r2SCAN gives the (10-1) surface of ThOs2P2 (C2/c) a work function of 3.2 eV.
PBEsol gives Al12 Ir13 Si16 (Pm-3m) a volume of 15 Å³ per atom.